First-principles data

cuprite (red copper oxide), (111) facet, film 7.3 angstroms in thickness; GGA-PBEsol; mean distance to the nearest neighbour 1.826 Å; distance between the film's outermost nuclei 6.134 Å; shortest distance between two atoms 1.809 Å